Calculated properties

Q: What does PBEsol+DMFT give for dicobalt germanide (Co₂Ge) in Pnma (uniaxial strain ∥ [010]: +1.6%, transverse dimensions constant)?
A: The largest paramagnetic-state d-shell local moment at long times is 0.373 μ_B, the largest instantaneous d-electron local moment is 1.446 μ_B and the mass enhancement m*/m is 1.695.

Q: What does PBEsol+DMFT give for TiPt₅P (titanium platinum phosphide) in P4/mmm (+1% equibiaxial strain in (001))?
A: The largest paramagnetic-state d-shell local moment at long times is 0.208 μ_B, the largest instantaneous d-electron local moment is 1.559 μ_B and the mass enhancement m*/m is 1.093.